Computed values

At the r2SCAN ΔSCF on r2SCAN+rVV10 geometries level, a surface Al atom (bonded to 3 N and F; 1.8 Å below the adsorbate-free surface's top heavy atom; one of 2 alike) beside intact adsorbed H2S on AlN(0001) slab with three F adatoms per four first-layer Al atoms (coverage 1.00 per nm²) (remark: its lab check passed, but had no case like this; the slab has an unscreened polarization field; the slab's own field lowers the top's lines by roughly 0.55 eV against the substrate's; its calibration, in a metal, may not carry over; a bond of the surface opens) shows an Al 2p3/2 core-level binding energy (CLBE, from the surface's pre-adsorption vacuum level, aligned to one measured peak) of 80.94 eV.

At the HSE06 ΔSCF on r2SCAN+rVV10 geometries level, an Al atom (in C2H6Al; bonded to 2 C, and to 2 O of the surface) of reacted AlMe3 (split into C2H6Al (on Al and O) and CH3 (on Al)) on hydroxylated (1$\bar{1}$02)-oriented α-Al$_{2}$O$_{3}$ slab with 4.1 singly coordinated and 4.1 bridging OH groups per nm² (coverage 0.82 per nm²) (remark: its lab check passed, but had no case like this; its calibration, in a metal, may not carry over; other products may be lower) shows an Al 2p3/2 core-level binding energy (CLBE, from the surface's pre-adsorption vacuum level, aligned to one measured peak) of 79.04 eV.